Formula; Symmetry; Case; Functional; Remark; Result
m-HfO2; -; C interstitial (C_i), net magnetization 1 μB (q = +3), 0 μB (q = +2), metastable geometry for q = +2; HISS; "one charge is never the lowest (negative U); such values missed their lab check"; "vertical photoluminescence energy for electron capture at charge +3 1.56 eV; vertical photoionization energy for electron emission from charge state +2 5.61 eV"
diamond cubic Si; Fd-3m, cubic; Tc interstitial (Tc_i), spin state with total moment 1 μB for defect charge 0 and 2 μB for defect charge -1; DFT-r2SCAN; such energies were too low in their lab check; "vertical photoluminescence energy for electron capture at charge 0 0.11 eV; vertical photoionization energy for electron emission from charge state -1 0.14 eV; E_em for hole capture at q = -1 (vertical, if radiative) 0.63 eV; E_abs for hole photoemission to the valence band from q = 0 (vertical) 0.66 eV"
4H-SiC; P63mc; vacancy of C, on the quasi-cubic site of C, net spin 0 μB at charge +2 and 1 μB at charge +1; DD-r²SCAN; such values missed their lab check; "vertical photoluminescence energy for electron capture at charge +2 1.19 eV; vertical photoionization energy for electron emission from charge state +1 2.38 eV; E_em for hole capture at q = +1 (vertical, if radiative) 1.13 eV; E_abs for hole photoemission to the valence band from q = +2 (vertical) 2.31 eV"
β-Si3N4; -; Ag interstitial (Ag_i), spin state with total moment 1 μB for defect charge 0 and 0 μB for defect charge -1; DD-r²SCAN; such values missed their lab check; "vertical photoluminescence energy for electron capture at charge 0 0.69 eV; vertical photoionization energy for electron emission from charge state -1 2.66 eV; E_em for hole capture at q = -1 (vertical, if radiative) 4.29 eV; E_abs for hole photoemission to the valence band from q = 0 (vertical) 6.26 eV"
alpha-quartz SiO2; -; Pb at the Si position (Pb_Si), spin state with total moment 0 μB for defect charge 0 and 1 μB for defect charge -1; DD-r²SCAN; such values missed their lab check; "vertical photoluminescence energy for electron capture at charge 0 2.54 eV; vertical photoionization energy for electron emission from charge state -1 5.89 eV; E_em for hole capture at q = -1 (vertical, if radiative) 4.69 eV; E_abs for hole photoemission to the valence band from q = 0 (vertical) 8.04 eV"
monoclinic ZrO2; P21/c; vacancy of O, on the O site with 4 Zr neighbours at a mean 2.21 Å, net spin 1 μB at charge +1 and 0 μB at charge 0, in a metastable form at charge +1; HISS; "the host also self-traps holes; such values missed their lab check"; "E_em for hole capture at q = 0 (vertical, if radiative) 3.36 eV; E_abs for hole photoemission to the valence band from q = +1 (vertical) 5.28 eV"